Q: What does HSE06-D3//r2SCAN+rVV10 give for BH3 on the 2×1 reconstructed Si(100) surface terminated by one H per dimer atom (adsorbed without dissociation, 0.85/nm²) (remark: not checked against measurements; counts from the monomer, though the vapour can be largely dimers)?
A: The adsorption energy (negative if bound) is -0.93 eV.

Q: What does RPBE-D3//r2SCAN+rVV10 give for Cl2 adsorbed on a freestanding graphene sheet (adsorbed without dissociation, 0.77/nm²) (remark: not checked against measurements)?
A: The adsorption energy (negative if bound) is -0.20 eV.

Q: What does rev-vdW-DF2 give for HfBr4 on O-terminated TiN(111), with a full O layer occupying the next N layer's sites (adsorbed without dissociation, 1.08/nm²) (remark: not checked against measurements; an idealized termination)?
A: The adsorption energy (negative if bound) is -0.44 eV.

Q: What does rev-vdW-DF2 give for MoO2Cl2 on O-precovered Mo(110) (6.2 O/nm²) (lateral cell area: 1.12 nm²) (remark: this method missed its lab check on clean surfaces; the layer rearranges into a higher form than its reference, and a lower one may exist; an adsorbed state may be short-lived; it may split as it lands)?
A: The adsorption energy (negative if bound) is -3.88 eV and the change in adsorption energy from the clean surface (positive if weaker) is 1.11 eV.

Q: What does RPBE-D3//r2SCAN+rVV10 give for octafluorocyclobutane adsorbed on amorphous HfO2 with 6.7 OH per nm² (adsorbed without dissociation, 0.84/nm²) (remark: not checked against measurements; one small patch, and a learned potential made the glass)?
A: The adsorption energy (negative if bound) is -0.37 eV.

Task: estimate the rev-vdW-DF2 result for ZrCl4 adsorbed on θ-TaN(0001), with a full layer of NH in the places of the next N (coverage 1.12 per nm², intact) (remark: not checked against measurements; an idealized termination).
Answer: adsorption energy (negative if bound) -1.23 eV

Task: estimate the rev-vdW-DF2 result for adsorbed HCl on Ir(111) with preadsorbed CO at 5.8 per nm² (lateral cell area: 1.03 nm²) (remark: this method missed its lab check on clean surfaces).
Answer: adsorption energy (negative if bound) -0.26 eV

Q: What does HSE06-D3//r2SCAN+rVV10 give for In(CH3)3* on clean GaAs(110) (adsorbed without dissociation, 0.74/nm²) (remark: the same calculation in r2SCAN+rVV10 missed its lab check; partly dissociated, with a bond stretched by over 18%; at best metastable, as a reacted form is lower in r2SCAN+rVV10)?
A: The adsorption energy (negative if bound) is -1.66 eV.

Q: What does r2SCAN+rVV10//rev-vdW-DF2 give for Al(CH3CH(CH2)CH3)3 adsorbed on Al/Co-terminated CoAl(110) precovered with 3.8 CO per nm² (lateral cell area: 1.6 nm²) (remark: the same calculation in rev-vdW-DF2 missed its lab check on clean surfaces; an adsorbed state may be short-lived; it may split as it lands; the slab's lower magnetic state isn't used)?
A: The adsorption energy (negative if bound) is -1.82 eV and the change in adsorption energy from the clean surface (positive if weaker) is 0.31 eV.

Q: What does RPBE-D3//r2SCAN+rVV10 give for SiH4 adsorbed on a clean amorphous InGaZnO4 surface (adsorbed without dissociation, 0.86/nm²) (remark: not checked against measurements; one small patch, and a learned potential made the glass; at best metastable, as a reacted form is lower in r2SCAN+rVV10)?
A: The adsorption energy (negative if bound) is -0.50 eV.

Q: What does rev-vdW-DF2 give for Al(CH3CH(CH2)CH3)Br2* on Al-terminated γ-TiAl(110) (remark: this method missed its lab check)?
A: The adsorption energy (negative if bound) is -1.96 eV and the formation energy (against Al(s), HBr(g), CH4(g) and H2(g)) is -1.56 eV.

Task: estimate the r2SCAN+rVV10 result for AlHMe2 adsorbed on hydroxylated α-Al2O3(0001), with 15.3 bridging OH per nm² (coverage 0.73 per nm², intact) (remark: not checked against measurements; counts from the monomer, though the vapour can be largely dimers).
Answer: adsorption energy (negative if bound) -1.89 eV

Task: estimate the rev-vdW-DF2 result for CH4 adsorbed on Al/Rh-terminated RhAl(110) (remark: this method missed its lab check).
Answer: adsorption energy (negative if bound) -0.12 eV

Task: estimate the vdW-DF2 result for HNMe2 adsorbed on bare β-Mo2N(001) (adsorbed without dissociation, 0.69/nm²) (remark: the same calculation in r2SCAN+rVV10 missed its lab check; the surface is metastable, as it has a lower form).
Answer: adsorption energy (negative if bound) -1.23 eV

Task: estimate the r2SCAN+rVV10 result for TiCl4 adsorbed on bare Pd(111) (coverage 0.95 per nm², intact) (remark: this method missed its lab check).
Answer: adsorption energy (negative if bound) -2.22 eV

Q: What does HSE06-D3//r2SCAN+rVV10 give for Mo(CO)6 adsorbed on β-Si3N4(0001) with 6.0 OH and 6.0 NH per nm² (coverage 0.67 per nm², intact) (remark: not checked against measurements; the surface is metastable, as it has a lower form)?
A: The adsorption energy (negative if bound) is -0.67 eV.